{"compound": "rhombohedral SnPbAs2", "space_group": "R3m, no. 160", "system": "sheared by +2.4% between the [11-20] and [1-100] axes", "method": "rMS-RPBEl", "electronic density of states near the Fermi level (within about 0.2 eV) [states/eV per atom]": 0.456, "average band velocity magnitude at EF [10⁵ m/s]": 7.887}
{"compound": "rhombohedral Sc2SiSe", "space_group": "R-3m, no. 166", "system": "lattice fixed to that of Sc2SiS", "method": "LAK", "electronic density of states near the Fermi level (within about 0.2 eV) [states/eV per atom]": 0.190, "average band velocity magnitude at EF [10⁵ m/s]": 5.829}
{"compound": "cubic Co7Sn", "space_group": "Fm-3m, no. 225", "system": "lattice fixed to that of Pd7Sn", "method": "DFT-r2SCAN", "electronic density of states near the Fermi level (within about 0.2 eV) [states/eV per atom]": 1.056, "spin polarization P close to the Fermi level [%]": -73.63, "maximum local spin moment [μB]": 1.999}
{"compound": "CaLa2Ni4Ga2", "space_group": "C2/m", "system": "+0.75% shear strain between [001] and [010]", "method": "DFT-r2SCAN", "electronic density of states near the Fermi level (within about 0.2 eV) [states/eV per atom]": 0.595, "E(ε) − E(0) [meV/atom]": 0.137, "shear component of the stress tensor [GPa]": 0.296}
{"compound": "tetragonal Tl2PBi", "space_group": "I-42d, no. 122", "method": "DFT (LDA)", "electronic density of states near the Fermi level (within about 0.2 eV) [states/eV per atom]": 0.157}
{"compound": "orthorhombic IrRh2Co2Ni3", "space_group": "Fmmm, no. 69", "method": "SOGGA", "electronic density of states near the Fermi level (within about 0.2 eV) [states/eV per atom]": 1.349, "spin polarization P close to the Fermi level [%]": -28.32, "maximum local spin moment [μB]": 1.566}
{"compound": "tetragonal NiPt3", "space_group": "P4/nmm, no. 129", "method": "optPBE-vdW", "electronic density of states near the Fermi level (within about 0.2 eV) [states/eV per atom]": 1.614, "spin polarization P close to the Fermi level [%]": -10.57, "maximum local spin moment [μB]": 0.561}
{"compound": "tetragonal Ni2P", "space_group": "I4/mcm, no. 140", "method": "DFT-PBEsol", "electronic density of states near the Fermi level (within about 0.2 eV) [states/eV per atom]": 0.658}
{"compound": "rhombohedral Ti3V3Ir2", "space_group": "R32, no. 155", "method": "OFR2", "electronic density of states near the Fermi level (within about 0.2 eV) [states/eV per atom]": 0.881}
{"compound": "trigonal HfPt2Se5Te", "space_group": "P3m1, no. 156", "system": "-1.5% (0001) biaxial strain", "method": "HSE12s+SOC", "electronic density of states near the Fermi level (within about 0.2 eV) [states/eV per atom]": 0.075}
{"compound": "Cr3Si-type Nb3Al", "system": "ε_[001] = -1.5%, uniaxial", "method": "DFT-HSE06", "electronic density of states near the Fermi level (within about 0.2 eV) [states/eV per atom]": 1.045, "E(ε) − E(0) [meV/atom]": -1.723, "uniaxial stress (+ tensile, − compressive) [GPa]": -0.543}
{"compound": "AuAg2Sn4", "space_group": "C2/m", "system": "+1.5% biaxial strain in the (001) plane", "method": "HSE12s", "electronic density of states near the Fermi level (within about 0.2 eV) [states/eV per atom]": 0.338}